First-principles data

We ran vdW-DF2 on Cu$_{2}$SSe in P3m1 (under biaxial strain of -1.5% in the (0001) plane) and found that its density of states within about 0.4 eV of the Fermi level is 0.299 states/eV per atom.